DFT results

We ran the Bethe-Salpeter equation (on r²SCAN's bands) on NaLiO (P4/nmm) and found that its binding energy of the lowest singlet exciton by the Bethe-Salpeter equation is 0.849 eV, its height of the first bright exciton above the lowest singlet is 0.000 meV, its total oscillator strength of the first bright exciton is 3.99 per nm³ and its height of the lowest singlet exciton above the lowest triplet is 148.5 meV.
When GeBrF (Pnma) is calculated with the Bethe-Salpeter equation (on r²SCAN's bands), the binding energy of the lowest singlet exciton by the Bethe-Salpeter equation is 0.818 eV, the height of the first bright exciton above the lowest singlet is 4 meV, the total oscillator strength of the first bright exciton is 12.51 per nm³, the best-polarised oscillator strength of the first bright exciton is 37.5 per nm³ and the height of the lowest singlet exciton above the lowest triplet is 404.3 meV.
When RbH (Cmcm) (gap: G0W0) is calculated with the Bethe-Salpeter equation (on r²SCAN's bands), the binding energy of the lowest singlet exciton by the Bethe-Salpeter equation is 0.721 eV, the separation of the first bright exciton from the lowest singlet is 64 meV, the total oscillator strength of the first bright exciton is 2.30 per nm³, the best-polarised oscillator strength of the first bright exciton is 6.9 per nm³ and the height of the lowest singlet exciton above the lowest triplet is 311.4 meV.
We ran the Bethe-Salpeter equation (on r²SCAN's bands) on Ba₂PdTiO₆ (Fm3̄m) and found that its binding energy of the lowest singlet exciton by the Bethe-Salpeter equation is 0.146 eV and its separation of the lowest singlet from the first that isn't dark is 64 meV.